Sn5CdTe5Se in Cm | DFT (r2SCAN) | formation enthalpy: -0.3 eV per atom
Zr2InN in Cmcm, (001) surface, 9.2 Å film | hybrid DFT (HSE06) (remark: doubtful: it includes the strain energy of another functional's geometry) | surface energy per unit area: 1.3 J m-2
TaMo3S4Se4 in P1, triclinic, As-on-Se substitution (As_Se) (site 3 of 4), 1 out of 8 | rVV10 | energy of substitution: 1.4 eV
Fe2Pd6Cu in Fmmm, orthorhombic, (100) facet, 7.8 Å thick | DFT (r2SCAN) | work function φ: 4.8 eV
Rb2NaMnH6 in P-3m1, trigonal, (11-20) facet, 8.9 Å thick | DFT (PBEsol) | work function φ: 2.1 eV
La3RuIn in R3c, rhombohedral, Ag-on-In substitution (Ag_In), 1 out of 6 | DFT (r2SCAN) | a: 8.197 Å | unit-cell parameter c: 15.58 Å | mean shortest interatomic distance from the doping site: 3.016 Å | per-atom volume change ΔV/V_0: -0.882 %
Cu10Zn8InSn in I4/mmm | hybrid DFT (HSE06) | cell volume per atom: 14 Å³/atom
VPd3 in Pm-3m, cubic, K-on-vanadium substitution (K_V), 1 out of 8 | DFT (r2SCAN) (remark: doubtful) | energy of substitution: 2.0 eV